DFT results

With r²SCAN, we obtain for AlCl4Sb2Se2 [P-1] a ρ_calc of 3.40 g/cc, a signed distance to the hull of all other phases (positive above) of -7 meV atom⁻¹ and an E_coh per atom of 3.18 eV/atom.